Simulation summary

zero-bias junction of FE Hf0.5Zr0.5O2(001) (Pca2_1) with Ti-terminated TiN(111) on both sides, 8 cation planes thick, ordered alloy, rock-salt TiN strained to fit the film, abrupt single-domain model, polarization counted from cubic fluorite, with 1/2 H added for each outermost cation at its top interface, polarized toward the top interface, at the interface that the polarization points away from / r2SCAN+rVV10 (remark: not checked against measurements) / density of atomic contacts across the interface between film-side O and electrode-side Ti: 22.7 per nm² / length of the shortest contact between oxygen in the film and titanium in the electrode: 2.07 angstrom / avg. contact length, film O to electrode Ti: 2.15 angstrom / density of atomic contacts across the interface between film-side Zr and electrode-side Ti: 13.9 per nm² / length of the shortest contact between zirconium in the film and titanium in the electrode: 2.93 angstrom / avg. contact length, film Zr to electrode Ti: 3.48 angstrom